formula	symmetry	case	method	remark	result
Zr7TiNi8BAs7	Cm	-	r2SCAN	metallic, and in good metals electrons carry most of the heat	Debye sound velocity 3.54 km s⁻¹; fastest elastic wave speed in any crystal direction 6.25 km s⁻¹; min. single-crystal sound speed (all directions) 2.82 km s⁻¹; characteristic acoustic impedance of the polycrystalline material 46.8 MRayl; amorphous limit of the lattice thermal conductivity at 300 K from the Cahill model 0.99 W/m-K
Y2(CN2)3	C2/m	-	HSE06	-	theoretical energy gap 3.56 eV
Ni7Ge3 (nickel germanide)	Cmmm	(010) surface plane	r2SCAN	-	molecular H2O adsorption energy (DFT, r2SCAN) -0.50 eV
Tb4O4(O2)Cl2	R-3m	-	HSE06	-	E_f -3.11 eV per atom